First-principles data

[r2SCAN with spin–orbit coupling] LaNiC2 (Amm2), r2SCAN structure, axes a < b < c: specific Sharvin conductance, (111) plane = 0.480 ×10¹⁵ S/m²